Computed values

With r2SCAN with spin–orbit coupling, we obtain for holes in γ-Y2Si2O7 (P21/c) a Seebeck coefficient (1e+18 cm⁻³ doping, 900 K) of 832 μV/K, a Seebeck coefficient (1e+19 cm⁻³ doping, 900 K) of 633 μV/K, a Seebeck coefficient (1e+20 cm⁻³ doping, 900 K) of 435 μV/K and a Seebeck coefficient (1e+21 cm⁻³ doping, 900 K) of 241 μV/K.
Calculations on holes in the valence band of triclinic BiAlBr6 (P-1) with HSE06 with spin–orbit coupling yield a Seebeck coefficient (1e+18 cm⁻³ doping, 900 K) of 787 μV/K, a Seebeck coefficient (1e+19 cm⁻³ doping, 900 K) of 588 μV/K, a Seebeck coefficient (1e+20 cm⁻³ doping, 900 K) of 390 μV/K and a Seebeck coefficient (1e+21 cm⁻³ doping, 900 K) of 193 μV/K.
With r2SCAN with spin–orbit coupling, we obtain for holes in InAl3Te4 (P63mc) (remark: The undoped crystal's own electrons and holes change the coefficient by 10 μV/K or more up to 10¹⁸ per cm³ at 900 K, and the second set's often at heavier doping and lower temperature too. Those values hang on the gap, and on giving electrons and holes the same relaxation time. r2SCAN usually makes a gap too narrow. HSE06 gives these bands a gap of 1.27 eV) a Seebeck coefficient (1e+18 cm⁻³ doping, 900 K) of 491 μV/K, a Seebeck coefficient (1e+19 cm⁻³ doping, 900 K) of 345 μV/K, a Seebeck coefficient (1e+20 cm⁻³ doping, 900 K) of 163 μV/K and a Seebeck coefficient (1e+21 cm⁻³ doping, 900 K) of 46 μV/K.
Calculations on holes in the valence band of tetragonal Zn3BeS4 (I-42m) with r2SCAN with spin–orbit coupling yield a Seebeck coefficient (1e+18 cm⁻³ doping, 900 K) of 746 μV/K, a Seebeck coefficient (1e+19 cm⁻³ doping, 900 K) of 548 μV/K, a Seebeck coefficient (1e+20 cm⁻³ doping, 900 K) of 351 μV/K and a Seebeck coefficient (1e+21 cm⁻³ doping, 900 K) of 168 μV/K.
With r2SCAN with spin–orbit coupling, we obtain for electrons in C12H12CdN12 (P-1) a Seebeck coefficient (1e+18 cm⁻³ doping, 900 K) of -759 μV/K, a Seebeck coefficient (1e+19 cm⁻³ doping, 900 K) of -561 μV/K, a Seebeck coefficient (1e+20 cm⁻³ doping, 900 K) of -362 μV/K and a Seebeck coefficient (1e+21 cm⁻³ doping, 900 K) of -163 μV/K.
With r2SCAN with spin–orbit coupling, we obtain for holes in the valence band of orthorhombic Sr2InGaO5 (Cmc21) a Seebeck coefficient (1e+18 cm⁻³ doping, 900 K) of 823 μV/K, a Seebeck coefficient (1e+19 cm⁻³ doping, 900 K) of 625 μV/K, a Seebeck coefficient (1e+20 cm⁻³ doping, 900 K) of 426 μV/K and a Seebeck coefficient (1e+21 cm⁻³ doping, 900 K) of 229 μV/K.
Calculations on holes in the valence band of monoclinic Bi2TeO6 (P21/c) with r2SCAN with spin–orbit coupling (remark: The holes are so heavy that they may hop rather than move in bands, which the calculation assumes) yield a Seebeck coefficient (1e+18 cm⁻³ doping, 900 K) of 887 μV/K, a Seebeck coefficient (1e+19 cm⁻³ doping, 900 K) of 689 μV/K, a Seebeck coefficient (1e+20 cm⁻³ doping, 900 K) of 490 μV/K and a Seebeck coefficient (1e+21 cm⁻³ doping, 900 K) of 292 μV/K.
With HSE06 with spin–orbit coupling, we obtain for holes in the valence band of monoclinic Ba2Mg3H10 (C2/m) a Seebeck coefficient (1e+18 cm⁻³ doping, 900 K) of 755 μV/K, a Seebeck coefficient (1e+19 cm⁻³ doping, 900 K) of 557 μV/K, a Seebeck coefficient (1e+20 cm⁻³ doping, 900 K) of 358 μV/K and a Seebeck coefficient (1e+21 cm⁻³ doping, 900 K) of 159 μV/K.
With HSE06 with spin–orbit coupling, we obtain for holes in the valence band of monoclinic Ba2Ca(BO3)2 (C2/m) a Seebeck coefficient (1e+18 cm⁻³ doping, 900 K) of 821 μV/K, a Seebeck coefficient (1e+19 cm⁻³ doping, 900 K) of 623 μV/K, a Seebeck coefficient (1e+20 cm⁻³ doping, 900 K) of 425 μV/K and a Seebeck coefficient (1e+21 cm⁻³ doping, 900 K) of 228 μV/K.
With r2SCAN with spin–orbit coupling, we obtain for holes in the valence band of chalcopyrite ZnSnN2 (remark: The undoped crystal's own electrons and holes change the coefficient by 10 μV/K or more up to 10¹⁹ per cm³ at 600 K and up to 10²⁰ at 900 K, and the second set's often at heavier doping and lower temperature too. Those values, of which some even have their sign reversed, hang on the gap, and on giving electrons and holes the same relaxation time. r2SCAN usually makes a gap too narrow. HSE06 gives these bands a gap of 1.18 eV) a Seebeck coefficient (1e+18 cm⁻³ doping, 900 K) of -126 μV/K, a Seebeck coefficient (1e+19 cm⁻³ doping, 900 K) of 150 μV/K, a Seebeck coefficient (1e+20 cm⁻³ doping, 900 K) of 368 μV/K and a Seebeck coefficient (1e+21 cm⁻³ doping, 900 K) of 190 μV/K.
With r2SCAN with spin–orbit coupling, we obtain for electrons in AlTaO4 (Pnc2) (remark: The electrons are so heavy that they may hop rather than move in bands, which the calculation assumes) a Seebeck coefficient (1e+18 cm⁻³ doping, 900 K) of -865 μV/K, a Seebeck coefficient (1e+19 cm⁻³ doping, 900 K) of -667 μV/K, a Seebeck coefficient (1e+20 cm⁻³ doping, 900 K) of -468 μV/K and a Seebeck coefficient (1e+21 cm⁻³ doping, 900 K) of -270 μV/K.
Calculations on electrons in SrMg(SO4)2 (R-3) with r2SCAN with spin–orbit coupling yield a Seebeck coefficient (1e+18 cm⁻³ doping, 900 K) of -546 μV/K, a Seebeck coefficient (1e+19 cm⁻³ doping, 900 K) of -350 μV/K and a Seebeck coefficient (1e+20 cm⁻³ doping, 900 K) of -168 μV/K.
With r2SCAN with spin–orbit coupling, we obtain for electrons in KLaPdO3 (C2/m) (remark: The undoped crystal's own electrons and holes change the coefficient by 10 μV/K or more up to 10¹⁸ per cm³ at 600 K and up to 10¹⁹ at 900 K, and the second set's often at heavier doping and lower temperature too. Those values hang on the gap, and on giving electrons and holes the same relaxation time. r2SCAN usually makes a gap too narrow. HSE06 gives these bands a gap of 2.19 eV) a Seebeck coefficient (1e+18 cm⁻³ doping, 900 K) of -369 μV/K, a Seebeck coefficient (1e+19 cm⁻³ doping, 900 K) of -410 μV/K, a Seebeck coefficient (1e+20 cm⁻³ doping, 900 K) of -298 μV/K and a Seebeck coefficient (1e+21 cm⁻³ doping, 900 K) of -118 μV/K.
With HSE06 with spin–orbit coupling, we obtain for n-type carriers in rhombohedral Zn3InGaO6 (R3m) a Seebeck coefficient (1e+18 cm⁻³ doping, 900 K) of -462 μV/K, a Seebeck coefficient (1e+19 cm⁻³ doping, 900 K) of -267 μV/K and a Seebeck coefficient (1e+20 cm⁻³ doping, 900 K) of -103 μV/K.
Calculations on holes in Ag2GeSeS2 (Cmc21) with r2SCAN with spin–orbit coupling (remark: The undoped crystal's own electrons and holes change the coefficient by 10 μV/K or more up to 10¹⁹ per cm³ at 900 K, and the second set's often at heavier doping and lower temperature too. Those values hang on the gap, and on giving electrons and holes the same relaxation time. r2SCAN usually makes a gap too narrow. HSE06 gives these bands a gap of 1.45 eV) yield a Seebeck coefficient (1e+18 cm⁻³ doping, 900 K) of 60 μV/K, a Seebeck coefficient (1e+19 cm⁻³ doping, 900 K) of 520 μV/K, a Seebeck coefficient (1e+20 cm⁻³ doping, 900 K) of 342 μV/K and a Seebeck coefficient (1e+21 cm⁻³ doping, 900 K) of 160 μV/K.
With HSE06 with spin–orbit coupling, we obtain for holes in the valence band of trigonal Cs2TeO3 (P321) a Seebeck coefficient (1e+18 cm⁻³ doping, 900 K) of 798 μV/K, a Seebeck coefficient (1e+19 cm⁻³ doping, 900 K) of 599 μV/K, a Seebeck coefficient (1e+20 cm⁻³ doping, 900 K) of 401 μV/K and a Seebeck coefficient (1e+21 cm⁻³ doping, 900 K) of 200 μV/K.
With r2SCAN with spin–orbit coupling, we obtain for holes in CuRhSnS4 (Imma) (remark: The undoped crystal's own electrons and holes change the coefficient by 10 μV/K or more up to 10¹⁸ per cm³ at 600 K and up to 10¹⁹ at 900 K, and the second set's often at heavier doping and lower temperature too. Those values, of which some even have their sign reversed, hang on the gap, and on giving electrons and holes the same relaxation time. r2SCAN usually makes a gap too narrow. HSE06 gives these bands a gap of 1.55 eV) a Seebeck coefficient (1e+18 cm⁻³ doping, 900 K) of -224 μV/K, a Seebeck coefficient (1e+19 cm⁻³ doping, 900 K) of 447 μV/K, a Seebeck coefficient (1e+20 cm⁻³ doping, 900 K) of 378 μV/K and a Seebeck coefficient (1e+21 cm⁻³ doping, 900 K) of 199 μV/K.
With r2SCAN with spin–orbit coupling, we obtain for holes in the valence band of tetragonal Hf2Ni2AlSb (I-42d) (remark: The undoped crystal's own electrons and holes change the coefficient by 10 μV/K or more up to 10¹⁹ per cm³ at 600 K and up to 10²⁰ at 900 K, and the second set's often at heavier doping and lower temperature too. Those values, of which some even have their sign reversed, hang on the gap, and on giving electrons and holes the same relaxation time. HSE06 gives these bands a gap of 0.59 eV) a Seebeck coefficient (1e+18 cm⁻³ doping, 900 K) of -252 μV/K, a Seebeck coefficient (1e+19 cm⁻³ doping, 900 K) of -119 μV/K, a Seebeck coefficient (1e+20 cm⁻³ doping, 900 K) of 355 μV/K and a Seebeck coefficient (1e+21 cm⁻³ doping, 900 K) of 214 μV/K.
Calculations on holes in the valence band of triclinic C14H16N2O8Zn (P-1) with r2SCAN with spin–orbit coupling yield a Seebeck coefficient (1e+18 cm⁻³ doping, 900 K) of 744 μV/K, a Seebeck coefficient (1e+19 cm⁻³ doping, 900 K) of 545 μV/K, a Seebeck coefficient (1e+20 cm⁻³ doping, 900 K) of 346 μV/K and a Seebeck coefficient (1e+21 cm⁻³ doping, 900 K) of 143 μV/K.
Calculations on n-type carriers in monoclinic MgGe2O5 (C2/c) with r2SCAN with spin–orbit coupling yield a Seebeck coefficient (1e+18 cm⁻³ doping, 900 K) of -493 μV/K, a Seebeck coefficient (1e+19 cm⁻³ doping, 900 K) of -297 μV/K and a Seebeck coefficient (1e+20 cm⁻³ doping, 900 K) of -124 μV/K.
With r2SCAN with spin–orbit coupling, we obtain for n-type carriers in monoclinic Ba(IO3)2 (C2/c) a Seebeck coefficient (1e+18 cm⁻³ doping, 900 K) of -724 μV/K, a Seebeck coefficient (1e+19 cm⁻³ doping, 900 K) of -526 μV/K, a Seebeck coefficient (1e+20 cm⁻³ doping, 900 K) of -328 μV/K and a Seebeck coefficient (1e+21 cm⁻³ doping, 900 K) of -132 μV/K.
With r2SCAN with spin–orbit coupling, we obtain for holes in the valence band of trigonal BaSrCaMgSi2O8 (P3m1) a Seebeck coefficient (1e+18 cm⁻³ doping, 900 K) of 874 μV/K, a Seebeck coefficient (1e+19 cm⁻³ doping, 900 K) of 676 μV/K, a Seebeck coefficient (1e+20 cm⁻³ doping, 900 K) of 478 μV/K and a Seebeck coefficient (1e+21 cm⁻³ doping, 900 K) of 279 μV/K.
Calculations on n-type carriers in orthorhombic NaAlF4 (Cmcm) with r2SCAN with spin–orbit coupling yield a Seebeck coefficient (1e+18 cm⁻³ doping, 900 K) of -566 μV/K, a Seebeck coefficient (1e+19 cm⁻³ doping, 900 K) of -369 μV/K and a Seebeck coefficient (1e+20 cm⁻³ doping, 900 K) of -182 μV/K.
Calculations on n-type carriers in Hf2InC MAX phase with r2SCAN with spin–orbit coupling (remark: The undoped crystal's own electrons and holes change the coefficient by 10 μV/K or more up to 10²¹ per cm³ at 300 K, up to 10²¹ at 600 K and up to 10²¹ at 900 K, and the second set's often at heavier doping and lower temperature too. Those values, of which some even have their sign reversed, hang on the overlap, and on giving electrons and holes the same relaxation time. r2SCAN can close a real gap) yield a Seebeck coefficient (1e+18 cm⁻³ doping, 900 K) of 7 μV/K, a Seebeck coefficient (1e+19 cm⁻³ doping, 900 K) of 7 μV/K, a Seebeck coefficient (1e+20 cm⁻³ doping, 900 K) of 7 μV/K and a Seebeck coefficient (1e+21 cm⁻³ doping, 900 K) of 7 μV/K.
Calculations on holes in the valence band of orthorhombic Zn2TaN3 (Cmc21) with HSE06 with spin–orbit coupling yield a Seebeck coefficient (1e+18 cm⁻³ doping, 900 K) of 761 μV/K, a Seebeck coefficient (1e+19 cm⁻³ doping, 900 K) of 563 μV/K, a Seebeck coefficient (1e+20 cm⁻³ doping, 900 K) of 366 μV/K and a Seebeck coefficient (1e+21 cm⁻³ doping, 900 K) of 179 μV/K.
With HSE06 with spin–orbit coupling, we obtain for n-type carriers in orthorhombic SrMgH4 (Cmc21) a Seebeck coefficient (1e+18 cm⁻³ doping, 900 K) of -728 μV/K, a Seebeck coefficient (1e+19 cm⁻³ doping, 900 K) of -530 μV/K, a Seebeck coefficient (1e+20 cm⁻³ doping, 900 K) of -334 μV/K and a Seebeck coefficient (1e+21 cm⁻³ doping, 900 K) of -158 μV/K.
Calculations on holes in the valence band of tetragonal Ba4Hf3S10 (I4/mmm) with HSE06 with spin–orbit coupling yield a Seebeck coefficient (1e+18 cm⁻³ doping, 900 K) of 762 μV/K, a Seebeck coefficient (1e+19 cm⁻³ doping, 900 K) of 569 μV/K, a Seebeck coefficient (1e+20 cm⁻³ doping, 900 K) of 371 μV/K and a Seebeck coefficient (1e+21 cm⁻³ doping, 900 K) of 175 μV/K.
With HSE06 with spin–orbit coupling, we obtain for n-type carriers in rhombohedral CaMgP2Se6 (R3) a Seebeck coefficient (1e+18 cm⁻³ doping, 900 K) of -690 μV/K, a Seebeck coefficient (1e+19 cm⁻³ doping, 900 K) of -491 μV/K, a Seebeck coefficient (1e+20 cm⁻³ doping, 900 K) of -293 μV/K and a Seebeck coefficient (1e+21 cm⁻³ doping, 900 K) of -101 μV/K.
Calculations on n-type carriers in rhombohedral CsLaS2 (R-3m) with r2SCAN with spin–orbit coupling yield a Seebeck coefficient (1e+18 cm⁻³ doping, 900 K) of -678 μV/K, a Seebeck coefficient (1e+19 cm⁻³ doping, 900 K) of -480 μV/K, a Seebeck coefficient (1e+20 cm⁻³ doping, 900 K) of -285 μV/K and a Seebeck coefficient (1e+21 cm⁻³ doping, 900 K) of -113 μV/K.
With r2SCAN with spin–orbit coupling, we obtain for holes in the valence band of monoclinic LiHSO4 (P21/c) (remark: The holes are so heavy that they may hop rather than move in bands, which the calculation assumes) a Seebeck coefficient (1e+18 cm⁻³ doping, 900 K) of 894 μV/K, a Seebeck coefficient (1e+19 cm⁻³ doping, 900 K) of 696 μV/K, a Seebeck coefficient (1e+20 cm⁻³ doping, 900 K) of 498 μV/K and a Seebeck coefficient (1e+21 cm⁻³ doping, 900 K) of 299 μV/K.
With HSE06 with spin–orbit coupling, we obtain for n-type carriers in orthorhombic SrNbO2N (Ima2) a Seebeck coefficient (1e+18 cm⁻³ doping, 900 K) of -610 μV/K, a Seebeck coefficient (1e+19 cm⁻³ doping, 900 K) of -414 μV/K, a Seebeck coefficient (1e+20 cm⁻³ doping, 900 K) of -222 μV/K and a Seebeck coefficient (1e+21 cm⁻³ doping, 900 K) of -86 μV/K.
With HSE06 with spin–orbit coupling, we obtain for holes in the valence band of trigonal Ca10(PO4)6Se (P-3) (remark: The holes are so heavy that they may hop rather than move in bands, which the calculation assumes) a Seebeck coefficient (1e+18 cm⁻³ doping, 900 K) of 732 μV/K, a Seebeck coefficient (1e+19 cm⁻³ doping, 900 K) of 534 μV/K, a Seebeck coefficient (1e+20 cm⁻³ doping, 900 K) of 334 μV/K and a Seebeck coefficient (1e+21 cm⁻³ doping, 900 K) of 127 μV/K.